Simulation summary

[GGA-PBEsol] K3BrO (Pm-3m) (remark: without LO-TO splitting): highest optical phonon frequency at Γ = 246 cm⁻¹